- W₃Co₂PbBa₆O₁₈ in P3̄m1: r²SCAN ρ_calc 7.64 g cm⁻³, decomposition energy (negative if stable) 40 meV atom⁻¹, E_coh 5.89 eV/atom
- Y3Ni in C2/m: r²SCAN ρ_calc 5.02 g cm⁻³, decomposition energy (negative if stable) 18 meV atom⁻¹, E_coh 4.44 eV/atom, density of states at the Fermi level 0.96 per eV per atom